DFT results

Crystal & Symmetry & Theory & Specific surface energy [J/m^2] \\
\hline
(0001)-oriented rhombohedral FeInO$_{3}$ surface & R32 & DFT-r2SCAN & 1.24 \\
(010)-oriented monoclinic Ag$_{3}$F$_{8}$ surface & P2$_{1}$/c & DFT-r2SCAN & 0.20 \\